Computed values

When recoil-free γ-ray resonance absorption by antimony-121 in calcium manganese rhodium antimonide (Ca2MnRh4Sb3) (space group P-4m2) is calculated with DFT-r2SCAN, the average Mössbauer isomer shift (IS) referenced to InSb is 2.14 mm/s.
When the 121Sb Mössbauer spectrum of KSr2Cd2Sb3 (space group Pnma) is calculated with r²SCAN+rVV10, the average Mössbauer isomer shift (IS) referenced to InSb is 0.93 mm/s.
When recoil-free γ-ray resonance absorption by antimony-121 in CeSb3S6 (space group P21/m) is calculated with r²SCAN+rVV10, the average Mössbauer isomer shift (IS) referenced to InSb is -5.93 mm/s.
When recoil-free γ-ray resonance absorption by antimony-121 in lanthanum platinum antimonide (La3Pt4Sb4) (space group Immm) is calculated with DFT-r2SCAN, the average Mössbauer isomer shift (IS) referenced to InSb is 1.82 mm/s.